Computed values

Task: estimate the r2SCAN+rVV10 result for C17H15ClO5 [P-1].
Answer: mean Bader basin volume (C) 9.5 Å³, mean Bader basin volume (H) 6.1 Å³, mean Bader basin volume (O) 15.6 Å³ and mean Bader basin volume (Cl) 28.0 Å³